Computed values

We ran optB86b-vdW on NiSe2 (Pbca) (remark: doubtful: it includes the strain energy of another functional's geometry) and found that its energy relative to the pyrite structure is 1.84 meV/atom.